- alpha-Al2O3 in R-3c, Y on Al's site next to a vacancy of O, net spin 1 μB at charge +3 and 0 μB at charge +2: HSE06 (remark: from an extrapolated curve; such barriers missed their lab check, and real ones can be far lower) Marcus barrier for hole capture in charge state +2 0.24 eV
- Si, Nᵢ–As_Si complex, net magnetization 1 μB (q = +1), 0 μB (q = 0): HISS (remark: one charge is never the lowest (negative U); such barriers missed their lab check, and real ones can be far lower) electron capture barrier from Marcus theory (initial charge state +1) 0.27 eV, classical hole trapping barrier from configuration-coordinate potential energy curves, defect charge 0 before capture 0.02 eV, Marcus barrier for hole capture in charge state 0 0.03 eV
- rutile (TiO₂), Ir_Ti center, net magnetization 0 μB (q = -1), 1 μB (q = -2): HISS (remark: depends on the cell's size; the host also self-traps holes; from an extrapolated curve; such barriers missed their lab check, and real ones can be far lower) Marcus barrier for hole capture in charge state -2 1.27 eV
- β-Ga₂O₃, Sr_Ga center, Ga site with 6 O ligands, mean bond length 2.00 Å, net spin moment 2 μB when the charge is +1 and 1 μB when it is 0, metastable geometry at charge 0: DD-r²SCAN (remark: the same atoms are lower as another defect; such barriers missed their lab check, and real ones can be far lower) electron capture barrier from Marcus theory (initial charge state +1) 1.62 eV
- monoclinic HfO₂ in #14, Si_Hf–Si_Hf complex, net magnetization 0 μB (q = 0), 1 μB (q = -1): HSE06 (remark: one charge is never the lowest (negative U); one vibration describes it poorly; the host also self-traps holes; from an extrapolated curve; such barriers missed their lab check, and real ones can be far lower) Marcus barrier for hole capture in charge state -1 0.57 eV